Simulation summary

| crystal | space group | system | functional | remark | calculated bandgap [eV] |
|---|---|---|---|---|---|
| Cr3Al2B2 | Cmmm | +2% biaxial strain in the (001) plane | optPBE-vdW | not the ground state | 0.0 |